DFT results

| formula | functional | remark | formation energy of a Nb vacancy, E_f^vac [eV] | formation energy of the Nb self-interstitial atom (SIA) [eV] |
|---|---|---|---|---|
| Nb self-diffusion along the Σ5 (310)[001] symmetric tilt grain boundary in bcc Nb | DFT (PBEsol) | the same calculation in r2SCAN missed its lab check | 1.49 | 0.37 |